formula	symmetry	functional	result
Ca2Sb2Zn	Pnma, No. 62	r²SCAN+rVV10 shifted to the HSE06 gap	refractive index at 589 nm (along a) 4.03; refractive index at 589 nm (along b) 4.40; refractive index at 589 nm (along c) 4.40
CoK5O2Po	P4/mmm, No. 123	r²SCAN+rVV10 shifted to the HSE06 gap	refractive index at 589 nm (across c) 2.18; refractive index at 589 nm (along c) 1.91
Cl6InNaU	P-31c, No. 163	r²SCAN+U shifted to the HSE06 gap	refractive index at 589 nm (across c) 1.81; refractive index at 589 nm (along c) 1.82
langasite-type STGS	-	r²SCAN shifted to the HSE06 gap	refractive index at 589 nm (across c) 1.77; refractive index at 589 nm (along c) 1.81
KIn2Sn2Cl7	Imm2	r²SCAN+rVV10 shifted to the HSE06 gap	refractive index at 589 nm (along a) 2.42; refractive index at 589 nm (along b) 2.36; refractive index at 589 nm (along c) 2.40
K4O12TiU3	I4/mmm, No. 139	r²SCAN+U shifted to the HSE06 gap	refractive index at 589 nm (across c) 2.16; refractive index at 589 nm (along c) 2.15
AsCl11	P-1	r²SCAN+rVV10 shifted to the HSE06 gap	refractive index at 589 nm (at 27° from c) 1.83; refractive index at 589 nm (at 53° from b) 2.29; refractive index at 589 nm (at 44° from a) 2.84
WMoS4	Amm2	r²SCAN+rVV10 shifted to the HSE06 gap	refractive index at 589 nm (along a) 4.51; refractive index at 589 nm (along b) 3.00; refractive index at 589 nm (along c) 4.46